r²SCAN+rVV10 run on Rb2LaThS4 (P2/m, monoclinic) finished: average Bader volume per Rb atom = 27.8 Å3, average Bader volume per La atom = 22.2 Å3, average Bader volume per Th atom = 22.4 Å3, average Bader volume per S atom = 33.4 Å3
r²SCAN+rVV10 run on C12H18N6O (C2/c) finished: average Bader volume per C atom = 9.2 Å3, average Bader volume per H atom = 5.7 Å3, average Bader volume per O atom = 18.2 Å3, average Bader volume per N atom = 13.7 Å3
r²SCAN+rVV10 run on Rb2Gd2Te3S (P3m1) finished: average Bader volume per Rb atom = 29.1 Å3, average Bader volume per Gd atom = 18.6 Å3, average Bader volume per Te atom = 47.8 Å3, average Bader volume per S atom = 36.6 Å3
DFT-r2SCAN run on YTaRh2Sb2 (Pmn21, orthorhombic) finished: average Bader volume per Y atom = 15.2 Å3, average Bader volume per Ta atom = 15.9 Å3, average Bader volume per Rh atom = 21.6 Å3, average Bader volume per Sb atom = 26.3 Å3
DFT-r2SCAN run on LaFe2Al9 (I41/amd) finished: average Bader volume per La atom = 22.5 Å3, average Bader volume per Fe atom = 25.9 Å3, average Bader volume per Al atom = 13.3 Å3
DFT-r2SCAN run on Ta12Sn3Sb (Pmmm) finished: average Bader volume per Ta atom = 17.5 Å3, average Bader volume per Sn atom = 21.1 Å3, average Bader volume per Sb atom = 22.4 Å3
DFT-r2SCAN run on SrGeOS2 (P212121) finished: average Bader volume per Sr atom = 19.9 Å3, average Bader volume per Ge atom = 11.0 Å3, average Bader volume per O atom = 14.8 Å3, average Bader volume per S atom = 35.2 Å3
DFT-r2SCAN run on Sr2Pd4AuGa3 (P-4m2, tetragonal) finished: average Bader volume per Sr atom = 18.4 Å3, average Bader volume per Pd atom = 22.7 Å3, average Bader volume per Au atom = 23.9 Å3, average Bader volume per Ga atom = 17.1 Å3
r²SCAN+rVV10 run on FrGdCdTe3 (Cmcm, orthorhombic) finished: average Bader volume per Fr atom = 44.1 Å3, average Bader volume per Gd atom = 18.9 Å3, average Bader volume per Cd atom = 22.4 Å3, average Bader volume per Te atom = 47.8 Å3
DFT-r2SCAN run on Zr2Cu3Zn4 (Fmmm) finished: average Bader volume per Zr atom = 15.2 Å3, average Bader volume per Cu atom = 13.6 Å3, average Bader volume per Zn atom = 15.9 Å3
r²SCAN+U run on Mn3Cr2Sn(PO4)6 (P1) finished: average Bader volume per Mn atom = 8.4 Å3, average Bader volume per Cr atom = 8.9 Å3, average Bader volume per Sn atom = 9.8 Å3, average Bader volume per P atom = 2.8 Å3, average Bader volume per O atom = 14.9 Å3
DFT-r2SCAN run on Ti5Ni4Ir (P4/mmm, tetragonal) finished: average Bader volume per Ti atom = 10.0 Å3, average Bader volume per Ni atom = 16.7 Å3, average Bader volume per Ir atom = 20.7 Å3
DFT-r2SCAN run on YSc2Au (Cmcm, orthorhombic) finished: average Bader volume per Y atom = 21.7 Å3, average Bader volume per Sc atom = 19.3 Å3, average Bader volume per Au atom = 38.4 Å3
DFT-r2SCAN run on ZrTiPt6 (P4/mmm) finished: average Bader volume per Zr atom = 11.4 Å3, average Bader volume per Ti atom = 8.9 Å3, average Bader volume per Pt atom = 17.5 Å3
DFT-r2SCAN run on YPd4Sn3 (Pm, monoclinic) finished: average Bader volume per Y atom = 14.9 Å3, average Bader volume per Pd atom = 19.9 Å3, average Bader volume per Sn atom = 20.3 Å3
DFT-r2SCAN run on BaLa3(BO3)4 (R32, rhombohedral) finished: average Bader volume per Ba atom = 25.1 Å3, average Bader volume per La atom = 19.6 Å3, average Bader volume per B atom = 1.7 Å3, average Bader volume per O atom = 17.6 Å3
DFT-r2SCAN run on SrMgOsO6 (P312, trigonal) finished: average Bader volume per Sr atom = 17.7 Å3, average Bader volume per Mg atom = 4.5 Å3, average Bader volume per Os atom = 8.8 Å3, average Bader volume per O atom = 15.4 Å3
DFT-r2SCAN run on MnInCr4Se8 (F-43m, cubic) finished: average Bader volume per Mn atom = 15.9 Å3, average Bader volume per In atom = 21.9 Å3, average Bader volume per Cr atom = 11.2 Å3, average Bader volume per Se atom = 29.0 Å3
DFT-r2SCAN run on Au4GaSn2Sb (P2/m, monoclinic) finished: average Bader volume per Au atom = 24.7 Å3, average Bader volume per Ga atom = 15.2 Å3, average Bader volume per Sn atom = 20.4 Å3, average Bader volume per Sb atom = 21.9 Å3
DFT-r2SCAN run on Ba2LaRhO6 (C2/m, monoclinic) finished: average Bader volume per Ba atom = 23.5 Å3, average Bader volume per La atom = 17.2 Å3, average Bader volume per Rh atom = 10.0 Å3, average Bader volume per O atom = 13.6 Å3
DFT-r2SCAN run on lithium potassium molybdate (KLiMoO4) (Cc, monoclinic) finished: average Bader volume per K atom = 20.5 Å3, average Bader volume per Li atom = 3.0 Å3, average Bader volume per Mo atom = 11.4 Å3, average Bader volume per O atom = 19.5 Å3
DFT-r2SCAN run on BaPtGeO6 (P312, trigonal) finished: average Bader volume per Ba atom = 26.0 Å3, average Bader volume per Pt atom = 11.6 Å3, average Bader volume per Ge atom = 6.2 Å3, average Bader volume per O atom = 14.6 Å3
DFT-r2SCAN run on PtAg6Au5 (C2/m, monoclinic) finished: average Bader volume per Pt atom = 18.5 Å3, average Bader volume per Ag atom = 15.9 Å3, average Bader volume per Au atom = 18.3 Å3
r²SCAN+rVV10 run on C5H6N4O5 (P21/c) finished: average Bader volume per C atom = 9.5 Å3, average Bader volume per H atom = 3.9 Å3, average Bader volume per O atom = 14.8 Å3, average Bader volume per N atom = 9.0 Å3